Q: What does r²SCAN give for MgPt2Au (P4/mmm)?
A: The mean imaginary part of the interband dielectric function from 800 to 2500 nm is 31.

Q: What does r²SCAN give for rhombohedral Sc4Zn3In (R-3m, #166)?
A: The ρλ figure of merit along the worst transport axis is 16.1 ×10⁻¹⁶ Ω m².

Q: What does r²SCAN give for tetragonal Ca2Cu4GaSi3 (P-4m2, #115)?
A: The N(E_F) is 0.36 per eV per atom.

Task: estimate the r2SCAN+rVV10 result for triclinic C6H8GdNO9S (P-1, #2).
Answer: VB1–VB2 splitting in the spin channel of the VBM 0.01 eV and separation of the valence-band edges of the two spin channels 0.01 eV

Q: What does r²SCAN give for tetragonal Zr2VAgN (P4/mmm, #123)?
A: The closest V–N contact distance is 2.00 Å, the closest Zr–N contact distance is 2.24 Å and the closest Zr–Ag contact distance is 3.01 Å.

Task: estimate the HSE result for trigonal BaGaNpO6 (P312, #149).
Answer: calculated direct band gap 2.96 eV, calculated E_gap with SO coupling 2.62 eV and calculated min. direct gap (incl. SOC) 2.67 eV

Q: What does r²SCAN give for monoclinic K4Be3O5 (C2/c, #15)?
A: The B/G is 1.90, the P-wave velocity V_P is 5.97 km/s, the v_t is 3.32 km/s, the average sound velocity is 3.70 km/s, the Debye temperature is 450 K and the glass limit of κ_lat is 1.2 W/m-K.

Task: estimate the r²SCAN result for cubic Ta6RhPt (Pm-3, #200).
Answer: volume per atom 17.1 Å³ per atom

Task: estimate the r²SCAN result for tetragonal Mg8Sn (I4/mmm, #139).
Answer: ⟨V_Bader⟩(Mg) 18.4 Å³ and ⟨V_Bader⟩(Sn) 55.6 Å³

Task: estimate the r²SCAN result for orthorhombic Zr2TiAu (Ama2, #40).
Answer: electric field gradient V_zz at Ti 1.28 ×10²¹ V/m², EFG asymmetry parameter η at the Ti site 0.44, absolute value of eQV_zz/h at the titanium nucleus 7.64 MHz and highest Ti NQR frequency 1.60 MHz

Q: What does r²SCAN give for orthorhombic BaMgIn2Ge (Imm2, #44)?
A: The mean imaginary part of the interband dielectric function from 800 to 2500 nm is 27.

Q: What does r2SCAN shifted to the HSE06 gap give for Sr2CmO4 (Pbam)?
A: The calculated onset energy in excess of the band gap E_g is 0.14 eV, the E_onset (direct absorption, α = 10/μm) is 2.09 eV, the direct-transition absorption coefficient α(589 nm) is 10 per μm and the ideal solar cell efficiency η (thickness L = 0.5 μm, direct absorption) is 21.3 %.